First-principles data

We ran r2SCAN with semicore states on an O atom (bonded to 3 In and 1 Zn at 1.92 to 2.31 Å) in amorphous In-Zn oxide (In:Zn = 5:1) (defect-free, quenched sample 2) (remark: such values missed their lab check; a learned potential made the glass) and found that its quadrupole coupling C_Q of ¹⁷O is -2.38 MHz. We ran LAK on r2SCAN geometries on an O atom (bonded to 2 In and 2 Zn; 3.96 Å from the defect) at an O vacancy (charge 0; the missing O was bonded to 1 In and 3 Zn; nearest metals In at 1.5 Å, Zn at 2.0 Å, Zn at 2.1 Å, Zn at 2.2 Å and Ga at 3.9 Å) in amorphous InGaZnO4 (remark: such values missed their lab check; a learned potential made the glass) and found that its quadrupole coupling C_Q of ¹⁷O is 2.98 MHz. When the reaction N-H* + SiH2(NEt2)2 → N-SiH2(NEt2)* + HNEt2 (SiH2(NEt2)2 = bis(diethylamino)silane) on a-Si3N4 slab terminated by NH2 (4.3 nm⁻²) and NH (4.3 nm⁻²) (2.33 nm² cell) is calculated with rev-vdW-DF2//r2SCAN+rVV10 (remark: r2SCAN+rVV10 missed its lab check on barriers; its edge-sharing tetrahedra may be unusually reactive; one patch of a glass that a learned potential made; the slab has a lower form), the activation barrier (from the adsorbed state) is 1.30 eV and the transition-state energy (relative to the separated reactants) is 0.50 eV. When arsenic incorporated on the oxygen sublattice (As_O) in ferroelectric lithium niobate (#161) is calculated with DD-RSH-CAM (remark: this method missed its lab check), the transition level above valence band (+3/+1) is 4.32 eV, the transition level below conduction band (+3/+1) is 1.98 eV, the transition level above valence band (+1/-1) is 4.73 eV and the transition level below conduction band (+1/-1) is 1.57 eV. When amorphous indium zinc oxide (1:5 In:Zn) with one O replaced by F (at an O site originally bonded to Zn at 2.02 Å, Zn at 2.04 Å, Zn at 2.05 Å, In at 2.30 Å) is calculated with HISS (remark: a learned potential made the glass; not checked against measurements; one site in one model; the ion has left its site, so it's more like an interstitial near a neutral vacancy), the transition level below conduction band (+1/-1) is -0.44 eV. When the gas-phase reaction RuCp(allyl)(CO) → RuCp(allyl) + CO is calculated with ωB97M-V//PBE0-D3(BJ) (remark: this method missed its lab check), the bond dissociation enthalpy at 298 K is 189.3 kJ/mol, the Gibbs energy of reaction at 298 K and 1 bar is 141 kJ/mol, the Gibbs energy of reaction at 500 K and 1 bar is 108 kJ/mol and the Gibbs energy of reaction at 700 K and 1 bar is 75 kJ/mol. We ran PBEsol on r2SCAN geometries on the IDB* configuration of the (11-20) inversion domain boundary in hexagonal gallium arsenide (#186) (remark: not checked against measurements) and found that its fault energy is 234 mJ/m². When the aqueous species Mn(NH2OH)(OH)(H2O)4⁺ (octahedral, sextet, ligand bound by 1 amine N, protonated at O on N; ligand, in any protonation state: hydroxylamine) is calculated with B3LYP-D4/C-PCM with no outer waters, the bond length from Mn to the ligand's amine N is 2.309 Å, the bond length from Mn to hydroxide is 2.064 Å, the shortest bond length from Mn to water is 2.256 Å and the longest bond length from Mn to water is 2.264 Å.